DFT-PBEsol gives tetragonal Nb4Pb4BiSb3 (niobium lead bismuth antimonide) in I4mm a volume per atom of 23.0 Å³ per atom.
PET-OMat-S (machine-learned potential) gives MgFePd6 in I4mm an elastic stiffness coefficient c44 of 77.46 GPa, a Voigt-Reuss-Hill Poisson ratio ν_VRH of 0.335, a polycrystalline longitudinal elastic wave velocity vl of 4.557 km/s, a polycrystalline transverse sound velocity of 2.268 km/s and a ΘD (elastic) of 306.2 K.
DFT-HSE06 predicts that orthorhombic V2WSi6 (vanadium tungsten silicide) in C222 (+2% [001] uniaxial strain) has a N(E) within ~0.2 eV of EF of 0.290 states/eV per atom, an E_strain of 7.273 meV per atom and a uniaxial stress σ (positive in tension) of 8.575 GPa.
r2SCAN+rVV10 predicts that orthorhombic PbO (lead oxide) in Pmn21 has a unit-cell parameter a of 3.494 Å, a lattice parameter b of 6.045 Å, a unit cell dimension c of 3.545 Å, a mass density of 9.901 g cm⁻³ and an average nearest-neighbor distance of 2.225 Å. Experimentally, PbO (phase not stated) has a density of 9.4 g/cm³.